Calculated properties

At the r2SCAN+rVV10 level, a surface Ru atom (bonded to H, O and 9 Ru; 1.1 Å below the adsorbate-free surface's top heavy atom) beside the adsorbed product of the step Ru(EtCp)2 → C14H17Ru* + H* (Ru(EtCp)2 dissociates at a C-H bond of an ethyl's CH3) on Ru(0001)-(2×2) with 0.25 ML of O in hcp sites (at a coverage of 0.99/nm²) (remark: the product may have lower forms) shows a d(Ru–H) of 1.90 Å, a d(Ru–O) of 2.02 Å, a shortest Ru–Ru bond length of 2.59 Å and a maximum Ru–Ru bond length of 2.81 Å.